Computed values

## (CH₃)₂NNH₂* dissociation into N(CH₃)₂* and NH₂* on Ru(0001) with 5.9 preadsorbed CH₃ per nm², supercell area of 1.02 nm²
rev-vdW-DF2 results
N–N distance at the transition state (breaking bond): 1.88 Å
magnitude of the imaginary vibrational wavenumber at the saddle point, slab kept rigid: 378 cm⁻¹
q_Bader(ads) at the TS: -0.10 e
ZPE correction to the forward barrier: -0.06 eV